Computed values

Task: estimate the rev-vdW-DF2 result for the band of the antisymmetric N-C stretch of CH3 bonded to N (one mode per cell) at the reacting site after the step Ge-H* + SiMe3(NMe2) → Ge-NMe2* + SiHMe3 on Ge(100)-(2×1)-H phase with all dimers doubly occupied as H–Ge–Ge–H (1.3 nm² supercell) (remark: not checked against measurements; the product may have lower forms).
Answer: infrared intensity (per cell, field normal to the surface) 2.7 km/mol

Q: What does rev-vdW-DF2 with spin-orbit coupling give for a bilayer of PtSSe (S-Pt-Se from the bottom) in AbC AbC stacking (sites lettered from the bottom, anions in capitals) (remark: not checked against measurements)?
A: The valence band maximum relative to the vacuum above (at 0.21 of the way from Γ to K) is -4.901 eV, the share of the valence band maximum on layer 1 from the bottom is 52 %, the share of the valence band maximum on layer 2 from the bottom is 48 %, the conduction band minimum relative to the vacuum above (at 0.97 of the way from Γ to K) is -4.462 eV, the share of the conduction band minimum on layer 1 from the bottom is 18 % and the share of the conduction band minimum on layer 2 from the bottom is 82 %.

Q: What does B3LYP-D4/C-PCM with no outer waters give for aqueous [Pt(C2H3N3)(OH)4(H2O)] (octahedral, singlet, ligand bound by 1 ring N, protonated at ring N; ligand, in any protonation state: 1,2,4-triazole)?
A: The O-H bond length of the most positive H is 0.975 Å, the zero-point energy is 373.0 kJ/mol and the coordination number of Pt is 6.

Q: What does ωB97X-D3(BJ) give for a gas-phase ligand-exchange intermediate (reactants PtHCl(CO)$_{2}$ + SiH$_{4}$, products PtH$_{2}$(CO)$_{2}$ + SiH$_{3}$Cl) (singlet spin state, its reacting bonds limited to the old platinum–chlorine and the new platinum–hydrogen)?
A: The entropy at 298 K and 1 bar relative to the separated reactants is -134.9 J/(mol K), the Pt-Si distance (additional bond between the two reactants) is 2.36 Å, the Pt-Si Mayer bond order (additional bond between the two reactants) is 0.79, the H-Si distance (additional bond between the two reactants) is 2.50 Å, the H-Si Mayer bond order (additional bond between the two reactants) is 0.13 and the total Hirshfeld charge on the first reactant's atoms is 0.11 e.

Task: estimate the HSE06 on r2SCAN geometries result for a Ga atom (bonded to 5 O; 3.42 Å from the defect) at an O vacancy holding two H (charge 0; as two H on metals; the missing O was bonded to 2 In and 2 Ga; nearest metals Ga at 2.2 Å, Ga at 2.2 Å, In at 2.3 Å, In at 2.8 Å and In at 3.4 Å) in amorphous InGaO_x (In/Ga = 1/1) (remark: such values missed their lab check; a learned potential made the glass).
Answer: quadrupole coupling C_Q of ⁷¹Ga -15.5 MHz

Q: What does optB88-vdW//rev-vdW-DF2 give for the reaction WBr₅(g) + 5/2 H₂O(g) → W(s) + 5/4 O₂(g) + 5 HBr(g) (remark: this method missed its lab check, putting depositions too far uphill)?
A: The electronic reaction energy is 7.26 eV, the reaction free energy with each gas at 1 bar (200 °C) is 5.06 eV, the reaction free energy with each gas at 1 bar (300 °C) is 4.71 eV and the reaction free energy with each gas at 1 bar (400 °C) is 4.36 eV.

Task: estimate the PBEsol on r2SCAN geometries result for vacancy-assisted Ag migration in Ru$_{2}$Al$_{3}$ (I4/mmm, tetragonal) (on the Al sublattice, in a pair with one Al vacancy) (remark: not checked against measurements; an upper bound; activation energies built on it missed their lab check).
Answer: migration barrier (within the (001) plane) 1.00 eV, upper bound on the migration barrier (in all three dimensions) 2.54 eV and top of the highest hop in which the guest moves (above the lowest guest-vacancy pair) 0.14 eV

Q: What does r2SCAN on HSE06 geometries give for a Li–Ca defect pair (LiAl–CaAl) in aluminum nitride (charge -2, spin 1/2, about Cs symmetry, nucleus: N with 4 Al at 1.86 to 1.92 Å, 2.81 Å from the atom with the most spin, mean of 2 alike) (remark: in a test radical the isotropic part was over 25% off the all-electron value)?
A: The isotropic ¹⁴N hyperfine coupling a is 3.52 MHz and the axial ¹⁴N hyperfine coupling b (A∥ = a + 2b) is 2.03 MHz.

Q: What does r2SCAN+rVV10 give for an unsupported 6-cation-layer (010) slab cleaved from ferroelectric o-HfO$_{2}$ (Pca21) (polar axis c, 2×1 cell, bare, doped with 1 Ti for Hf per 53 Å² cell, dopants in the outermost cation layer at the face with the higher vacuum level before doping) (remark: not checked against measurements)?
A: The mean effective coordination number of Ti is 4.2, the mean bond length of Ti is 1.883 Å, the mean Bader charge of Ti is 2.27 e and the mean change in the bond vectors far from the dopants is 0.00 Å.

Q: What does r2SCAN+rVV10//rev-vdW-DF2 give for the reaction Ti(C6H6)* → Ti* + C6H6* on Si/Ti-terminated C54-TiSi2(131) (axes a < b < c) (remark: this method puts whole depositions too far uphill)?
A: The reaction energy (each species adsorbed separately) is 1.03 eV.

Task: estimate the DD-r2SCAN result for Zn on Al's site next to Zr on Al's site in α-Al2O3 (R-3c) (in its lowest form at each charge) (remark: the supercell may bias an open shell's anisotropy; not checked against measurements).
Answer: lowest principal value of the elastic dipole (positive if it expands the crystal) (charge -1, Fermi level at the valence band top) 22.1 eV, middle principal value of the elastic dipole (positive if it expands the crystal) (charge -1, Fermi level at the valence band top) 33.5 eV and highest principal value of the elastic dipole (positive if it expands the crystal) (charge -1, Fermi level at the valence band top) 37.6 eV

Q: What does HISS give for C on Si's site next to C on Si's site in β-Si3N4 (P63/m) (net spin 1 μB at charge -1 and 0 μB at charge -2, in a metastable form at charge -2) (remark: one charge is never the lowest (negative U); such values missed their lab check)?
A: The relaxation energy (charge -1, from the geometry of charge -2) is 1.20 eV, the Huang Rhys factor (charge -1, from the geometry of charge -2) is 19, the effective phonon energy (charge -1, along the -1/-2 configuration coordinate) is 57 meV, the relaxation energy (charge -2, from the geometry of charge -1) is 0.82 eV, the Huang Rhys factor (charge -2, from the geometry of charge -1) is 12 and the effective phonon energy (charge -2, along the -1/-2 configuration coordinate) is 57 meV.

Task: estimate the PBE0-D3(BJ)/SMD//B3LYP-D4 result for the aqueous TaO(OH)$_{2}$-OTaO(OH)$_{2}$ + F⁻ reaction (Ta–O cleavage, Ta$_{2}$O$_{5}$ cluster model) (3 extra explicit H2O, [etchant] = 1 M, incoming ligand coordinates to the metal first) (remark: this method missed its lab check; the metal has fewer neighbors than in many solids, so may react far more easily than its film; the metal may hold too few waters; ωB97M-V's barriers on metals are below measured ones; forms with a further bridge, which can be much lower, were left out).
Answer: log10 of the Eyring rate per bond in s⁻¹ (25 °C, 1 mol/L of etchant) 2.9

Task: estimate the LAK on r2SCAN geometries result for a Zn atom (bonded to 4 O; 3.76 Å from the defect) at an O vacancy holding one H (charge +1; as H on metal; the missing O was bonded to 2 In and 2 Zn; nearest metals Zn at 1.9 Å, In at 2.2 Å, In at 2.4 Å, Zn at 2.7 Å and Zn at 3.6 Å) in amorphous InZnO_x (In/Zn = 1/5) (remark: such values missed their lab check; a learned potential made the glass).
Answer: quadrupole coupling C_Q of ⁶⁷Zn 14.3 MHz

Task: estimate the r2SCAN+rVV10 result for the band of the antisymmetric C-H stretch of CH3 bonded to N (the 2nd highest in wavenumber of 3 such; 8 modes per cell) at the reacting site after the step Hf(NMe2)4 → Hf(NMe2)3* + NMe2* on pristine Ir(111) slab (1.0 nm² supercell) (remark: not checked against measurements; the product may have lower forms).
Answer: infrared intensity (per cell, field normal to the surface) 40 km/mol

Q: What does G0W0@ωB97X-D3(BJ)//ωB97X-D3(BJ) give for gaseous Ni(CO)2(py) (name: dicarbonyl(pyridine)nickel) (remark: not checked against measurements)?
A: The binding energy of occupied level 19 (counted from the highest, with levels of like energy grouped) is 18.5 eV, the binding energy of occupied level 20 (counted from the highest, with levels of like energy grouped) is 21.3 eV, the binding energy of occupied level 21 (counted from the highest, with levels of like energy grouped) is 24.9 eV, the binding energy of occupied level 22 (counted from the highest, with levels of like energy grouped) is 26.0 eV, the binding energy of occupied level 23 (counted from the highest, with levels of like energy grouped) is 29.9 eV and the binding energy of occupied level 24 (counted from the highest, with levels of like energy grouped) is 33.7 eV.

Q: What does HSE06 on r2SCAN geometries give for an O atom (bonded to 2 In and 2 Zn at 2.02 to 2.13 Å) in amorphous InZnO_x (In/Zn = 2/1) (quenched sample no. 6, free of defects) (remark: such values missed their lab check; a learned potential made the glass)?
A: The quadrupole coupling C_Q of ¹⁷O is -3.13 MHz.

Q: What does r2SCAN+rVV10 give for the reaction O-GaEt2* + H → O-GaEt(CH2CH2)* + H2 (hydrogen abstraction by a radical; following O-H* + GaEt3 → O-GaEt2* + C2H6; the grafted Ga is bonded to one O and one OH of the surface) on α-cristobalite SiO$_{2}$(101) at a hydroxyl coverage of 4.9 nm⁻² (one OH per silanol Si) (1.63 nm² surface cell)?
A: The zero-point correction to the activation barrier (from the adsorbed state) is -0.07 eV, the zero-point correction to the transition-state energy (relative to the separated reactants) is -0.08 eV and the zero-point correction to the reaction energy (from the separated reactants to the separated products) is -0.12 eV.

Q: What does harmonic transition-state theory on r2SCAN+rVV10//rev-vdW-DF2 give for the reaction SiH2Cl2* → SiH2Cl* + Cl* on Rh(100) (remark: the same calculation in rev-vdW-DF2 missed its lab check on barriers; it probably has a faster way to split; no saddle was found on the path; a reactant or product has no intact minimum; further bonds break past the saddle)?
A: The log10 of the reaction probability per collision from the gas (300 °C) is 0.0.

Task: estimate the r²SCAN result for interstitial B (B$_{\mathrm{i}}$) diffusion in iridium oxide (P4$_{2}$/mnm, tetragonal) (at the highest saddle for 3D diffusion, B coordinated by 2 O, host Ir displaced off lattice sites).
Answer: shortest B-O distance 1.39 Å, distance of B from the nearest ideal Ir site (a vacated one) 0.86 Å and length of B's hop 1.19 Å

Q: What does GGA-PBEsol give for Ag solute atom at a CSL interface of Mo(110) and Ru(0001) (Γ = 1/1.05 atoms/nm², 15:16 interface supercell, twisted by 24.7°, Ru lattice strained 3% and 0.9%) (remark: the same calculation in r2SCAN missed its lab check; an idealized interface, with no sites tried inside the Ru)?
A: The Rice-Wang change in the work of separation per solute atom (negative if embrittling) (solute on the Mo fracture surface) is -1.09 eV.

Task: estimate the HISS result for carbon in place of silicon close to where SiO$_{2}$ meets the polar surfaces of the 4H polytype of SiC (5.2 Å into amorphous SiO$_{2}$ from interface 2 (C face, (000$\bar{1}$), of 4H-SiC), site bonded to 4 O) (remark: one site in one model; shallow levels aren't counted).
Answer: stable charge with the Fermi level at the VBM of 4H-SiC 1 e and stable charge with the Fermi level at the CBM of 4H-SiC 0.00 e

Q: What does ωB97M-V//ωB97X-D3(BJ) give for the gas-phase dissociative ionization e⁻ + TeMe(OtBu) → Te(OtBu)⁺ + CH3 + 2 e⁻ (remark: not checked against measurements)?
A: The thermochemical threshold energy at 0 K is 10.18 eV.

Q: What does harmonic transition-state theory on r2SCAN+rVV10//rev-vdW-DF2 give for HfI$_{3}$* → HfI$_{2}$* + I* on Hf/N-terminated HfN(100) (remark: the same calculation in rev-vdW-DF2 missed its lab check on barriers)?
A: The log10 of the forward rate constant in s⁻¹ (200 °C) is 9.6, the log10 of the forward rate constant in s⁻¹ (300 °C) is 10.1, the log10 of the forward rate constant in s⁻¹ (400 °C) is 10.5 and the log10 of the backward rate constant in s⁻¹ (300 °C, per site at unit coverages) is 9.1.

Q: What does PBEsol on r2SCAN geometries give for interstitially incorporated Mg in amorphous W$_{50}$Si$_{20}$N$_{30}$ (atom relaxed after insertion at the largest voids, unweighted mean over sites) (remark: the same calculation in r2SCAN missed its lab check; a learned potential made the glass; the glass settled further at some sites; other atoms move most in some hops; some hops don't start from their lowest state; single hops understate the barrier to diffusion)?
A: The barrier of the easiest single hop is 1.99 eV and the solution energy at the easiest hop's saddle (against bulk Mg) is 1.72 eV.

Q: What does PBEsol ΔSCF on r2SCAN geometries give for a Mo atom (bonded to 1 O at 2.07 Å and 8 Mo at 2.58 to 3.23 Å; 2.5 Å from the defect's centre; in the electrode's outer plane) at an O vacancy (1.2 Å outside the electrode's outer plane) in a stack of metal-insulator-metal stack (amorphous Al$_{2}$O$_{3}$, Mo(110) electrodes, O excess of 6.2 atoms/nm²) (remark: atoms' shifts narrowly missed their lab check; one small model of the interface; the stack has a lower, rebuilt form)?
A: The core-level Mo 3d5/2 binding energy (from the Fermi level, calibrated to one measured line) is 228.08 eV, the core-level Mo 3d binding-energy shift (relative to the mean line inside the electrode without the defect) is -0.05 eV, the initial-state part of the Mo 3d shift (relative to the mean line inside the electrode without the defect) is 0.00 eV and the final-state (screening) part of the Mo 3d shift (relative to the mean line inside the electrode without the defect) is -0.05 eV.

Task: estimate the PBEsol with a finer k-mesh on r2SCAN+rVV10 geometries result for a ferroelectric o-phase (Pca21) HfO$_{2}$ (001) layer between two grounded Mo (110) contacts (8 cation planes thick, bcc Mo strained to fit the film, abrupt single-domain model, polarization counted from cubic fluorite, with 1/2 O added for each outermost cation at its top interface, at the top electrode) (remark: the same calculation in r2SCAN+rVV10 missed its lab check; includes any change in the interface's bonding).
Answer: change in the electron barrier on polarization switching (pointing away from the electrode minus toward it) 0.08 eV

Task: estimate the LAK on r2SCAN geometries result for an H atom (neighbours Ga at 1.58 Å (which has 4 O); nearest O at 2.60 and 2.62 Å) at an O vacancy with one H 2.1 Å away (charge 0; as H on metal; the missing O was bonded to 3 Ga; the metals nearest to the vacant site are Ga at 1.7 Å, Ga at 2.2 Å, Ga at 2.4 Å, Ga at 3.2 Å and Ga at 3.4 Å) in amorphous InGaO_x (In/Ga = 1/5) (remark: a learned potential made the glass; this form is never the stable one in HSE06).
Answer: net s spin on the atom (in its PAW sphere) 0.011 electrons

Task: estimate the transition-state theory with Eckart tunneling on ωB97M-V//ωB97X-D3(BJ) result for the gas-phase ligand exchange SiHCl3 + GeH4 → SiH2Cl2 + GeH3Cl (remark: not checked against measurements).
Answer: log10 of the rate constant in cm³ molecule⁻¹ s⁻¹ (100 °C, high-pressure limit) -41.0, log10 of the rate constant in cm³ molecule⁻¹ s⁻¹ (200 °C, high-pressure limit) -35.1, log10 of the rate constant in cm³ molecule⁻¹ s⁻¹ (300 °C, high-pressure limit) -31.1 and log10 of the rate constant in cm³ molecule⁻¹ s⁻¹ (400 °C, high-pressure limit) -28.4

Q: What does optB88-vdW//rev-vdW-DF2 give for the reaction SiH4* → SiH3* + H* on Si-terminated tetragonal WSi2(112) precovered with 18.5 W per nm² (1.24 nm² cell) (remark: the same calculation in rev-vdW-DF2 missed its lab check on clean surfaces' barriers; an adsorbed state may be short-lived; it may split as it lands; the surface itself rearranges; the layer rearranges into a higher form than its reference, and a lower one may exist; the layer is metastable; only an estimate, as no saddle converged)?
A: The activation barrier from the adsorbed reactant is 0.41 eV.

Task: estimate the HSE06 on r2SCAN geometries result for an O atom (bonded to 2 In and 2 Zn; 3.52 Å from the defect) at an O vacancy with one H 4.4 Å away (charge -1; as H on metal; the missing O was bonded to 3 In; the metals nearest to the vacant site are In at 1.5 Å, In at 2.2 Å, Ga at 2.5 Å, In at 2.7 Å and In at 3.5 Å) in amorphous multicomponent oxide with In, Ga and Zn cations in a mole ratio of 3:1:2 (remark: such values missed their lab check; a learned potential made the glass; it may ionize in a larger cell; metals trap two of the electrons, and in HSE06 such forms are almost never as stable as charge +1; includes a lasting rearrangement of the glass).
Answer: quadrupole coupling C_Q of ¹⁷O 2.79 MHz

Task: estimate the RPBE//r2SCAN+rVV10 result for the reaction SiH3CH3(g) → SiH3* + CH3* (dissociative adsorption; SiH3 goes to the Sn atom and CH3 to the Ge atom) at the two atoms of one dimer (bare Ge and bare Sn) on Ge(001)-(2×1) with all other surface sites capped by H (surface cell area 2.56 nm²) (remark: not checked against measurements).
Answer: adsorption energy before reaction (negative if bound) 0.24 eV and reaction energy (from the separated reactants to the product, at the best site found) -0.54 eV